Computed values

Q: What does r²SCAN give for a (0001) slab of In2Te3 (#167) (slab thickness = 6.7 Å)?
A: The valence band maximum below the vacuum level is 5.4 eV.

Q: What does r²SCAN give for a neutral Y-on-Ca antisite in CaYPd5Ge2 (P4/mmm) (36-atom cell)?
A: The electronic DOS in a window of about ±0.4 eV centered on the Fermi energy is 0.436 states/eV per atom.

Task: estimate the SOGGA11 result for SnSi2Ge3 (#25).
Answer: computed HOMO-LUMO gap 0.000 eV

Q: What does DFT-LDA give for ordered SrPd2In0.5Ga0.5 (#15) (remark: doubtful: it includes the strain energy of another functional's geometry)?
A: The formation enthalpy is -0.7 eV/atom.

Task: estimate the PET-MAD-S 1.6 (machine-learned potential) result for Cu2HfSe2S (#11).
Answer: formation enthalpy -0.9 eV/atom

Task: estimate the r²SCAN+D3(BJ) result for TaWS4 (#160).
Answer: electronic DOS in a window of about ±0.4 eV centered on the Fermi energy 0.333 states/eV per atom

Q: What does HSE give for a (10-10) slab of hcp Ba (#194) (slab thickness = 3.8 Å)?
A: The vacuum work function is 2.4 eV.
Measurements on Ba (Im-3m) find a work function of 2.51 eV (average value).

Q: What does r²SCAN give for Rb2LiHgF6 (#225)?
A: The atomic volume is 15 Å3/atom.